Formula & Symmetry & System & Theory & Remark & Result \\
\hline
AlNaTe$_2$ & Amm2, orthorhombic & - & PBE+D3(BJ) & - & a-axis length 3.876 Å; b lattice parameter 3.843 Å; unit cell dimension c 14.82 Å \\
Cd$_2$SSe & P$\bar{4}$m2, tetragonal & - & GGA-PBEsol & - & a-axis length 4.224 Å; unit cell dimension c 17.84 Å \\
Ge$_2$SbScTe$_5$ & P3m1, trigonal & Se replacing Te (next to 3 Sb), substitution level 1/20 & rVV10 & - & a-axis length 4.271 Å; unit cell dimension c 17.25 Å; average bond length at the dopant site (3 nearest neighbors) 2.833 Å; relative change in mean atomic volume -0.757 % \\
HfWFe4 & P63mc & - & GGA-PBEsol & doubtful & a-axis length 4.705 Å; unit cell dimension c 7.785 Å; crystal density 13.03 g/cm³; mean distance to the closest neighbouring atom 2.460 Å; average nearest-neighbor distance around W (CN = 16) 2.800 Å \\
CdMgO$_6$Sn$_2$ & R3, rhombohedral & Au replacing Mg, substitution level 1/4 & GGA-PBEsol & - & a-axis length 5.431 Å; unit cell dimension c 14.60 Å; average bond length at the dopant site (6 nearest neighbors) 2.297 Å; relative change in mean atomic volume 2.383 % \\
Sb2SSeTe & P21/m & - & PBE+D3(BJ) & - & a-axis length 7.017 Å; b lattice parameter 4.056 Å; unit cell dimension c 10.04 Å; crystal density 5.798 g/cm³; mean distance to the closest neighbouring atom 2.766 Å; lattice angle β of the conventional cell 104.9 degrees \\
AlGaTe$_2$ & - & atomically thin sheet & GGA-PBE & - & a-axis length 4.121 Å; mean distance to the closest neighbouring atom 2.602 Å; thickness between the outermost atoms 5.058 Å; average nearest-neighbor distance around Ga (CN = 4) 2.653 Å \\
In2AlP3 & Imm2 & - & GGA-PBE & - & a-axis length 4.098 Å; b lattice parameter 12.30 Å; unit cell dimension c 5.805 Å; crystal density 3.968 g/cm³; mean distance to the closest neighbouring atom 2.447 Å; average nearest-neighbor distance around In (CN = 4) 2.570 Å \\
Mg2Zn3O5 & R3m & Mn substituting for Zn (site 3 of 3), 11.1% Mn & GGA-PBEsol & - & a-axis length 3.235 Å; unit cell dimension c 39.49 Å; average bond length at the dopant site (4 nearest neighbors) 2.015 Å; relative change in mean atomic volume 0.541 % \\
CdTe$_2$Zn & P$\bar{4}$m2, tetragonal & Bi replacing Cd, dopant: Bi, 25% & r²SCAN & - & a-axis length 4.464 Å; unit cell dimension c 6.656 Å; average bond length at the dopant site (4 nearest neighbors) 3.037 Å; relative change in mean atomic volume 4.315 % \\
GeHfN$_8$Si$_4$ & F$\bar{4}$3m, cubic & - & GGA-PBEsol & - & a-axis length 8.068 Å \\
rhombohedral In$_2$O$_3$ & - & Ge replacing In, substitution level 1/12 & GGA-PBEsol & - & a-axis length 5.483 Å; unit cell dimension c 14.47 Å; average bond length at the dopant site (6 nearest neighbors) 1.979 Å; relative change in mean atomic volume -1.173 % \\
HgS$_2$Zn & P3m1, trigonal & Ga replacing Hg, dopant: Ga, 11.1% & GGA-PBEsol & - & a-axis length 3.937 Å; unit cell dimension c 6.578 Å; average bond length at the dopant site (4 nearest neighbors) 2.303 Å; relative change in mean atomic volume -0.555 % \\
CoPtSi$_2$ & Pmn2$_1$, orthorhombic & Pd replacing Pt, substitution level 1/8 & GGA-PBEsol & - & a-axis length 3.410 Å; b lattice parameter 5.250 Å; unit cell dimension c 5.875 Å; average bond length at the dopant site (10 nearest neighbors) 2.563 Å; relative change in mean atomic volume -0.191 % \\
HfSi$_4$Ti & F222, orthorhombic & - & GGA-PBEsol & - & a-axis length 4.902 Å; b lattice parameter 8.393 Å; unit cell dimension c 8.703 Å; crystal density 6.284 g/cm³; mean distance to the closest neighbouring atom 2.579 Å; minimum distance between any two atoms 2.564 Å \\
AlCs$_2$H$_6$Na & Fm$\bar{3}$m, cubic & - & GGA-PBEsol & - & a-axis length 8.476 Å; crystal density 3.511 g/cm³; mean distance to the closest neighbouring atom 2.103 Å; average nearest-neighbor distance around Cs (CN = 12) 3.014 Å \\